Crystal; Space group; Case; Theory; Result
Pd5CuAs; P4/mmm; Ge substituting for As, 1 in 4; HSE06; DOS near EF (about ±0.4 eV) 0.340 states/eV per atom
LiBi3O4At2; Amm2; (110) surface, 4.0 Å film; PBEsol; theoretical Eg^dir 1.956 eV
LiCN₄H₂O; #2; -; HSE06+D3; "a-axis length 3.365 Å; b 7.309 Å; lattice parameter c 7.417 Å; ρ 1.732 g/cm^3; average nearest-neighbor distance 1.282 Å; average layer-to-layer distance 7.354 Å"
FeSbSe; #14; (010) surface, film thickness 9.0 Å; HSE06; ionisation energy 4.6 eV
lanthanum orthovanadate; #125; (100) surface, film thickness 8.6 Å; MS-B86bl; theoretical Eg^dir 3.265 eV
Hf₃Ge₂; #127; hafnium-site magnesium (4-fold site), site fraction 1/18; SevenNet-0 (machine-learned potential); substitution energy E_sub 0.8 eV
MgHf₃N; #166; -; LAK; DOS near EF (about ±0.4 eV) 0.508 states/eV per atom
Ra₂CaPtO₆; #225; -; r2SCAN; DOS near EF (about ±0.4 eV) 0.653 states/eV per atom